DFT results

[DFT-r2SCAN] AlGe in P2/c: magnetic moment per atom = 0.0 μB/atom